DFT results

Ti2CoIr2CuGa2 (P-4m2) by HSE06 hybrid DFT → computed electronic band gap 0.00 eV
SrAgO2 (P4/mmm) by r2SCAN meta-GGA → minimum optical phonon frequency ω_min at the Γ point (imaginary modes negative) 98.25 1/cm
Ge2Si5C (Pmm2) by HSE06 hybrid DFT (remark: doubtful) → computed E_g^dir 0.312 eV
Ge3Si11 (I-4m2) by DFT (PBEsol) (remark: without LO-TO splitting) → highest-frequency Γ mode without LO–TO splitting 496 1/cm
Ga2CO (I-42d), in the unit cell of Al2CO by r2SCAN meta-GGA → computed E_g^dir 2.475 eV
Cu2SnSb (R3m) by r2SCAN meta-GGA → ρ 7.669 g/cm³, average distance from each atom to its closest neighbor 2.661 Å, a-axis lattice constant 4.054 Å, c-axis lattice parameter 16.77 Å, average of the 7 shortest interatomic distances from the Cu site 2.715 Å
Zr6PdSb (Pm-3) by r2SCAN meta-GGA → cell volume per atom 21.3 Å³ per atom
FeNi4Ge3 (P4/mmm) by r2SCAN meta-GGA → K_0 162 GPa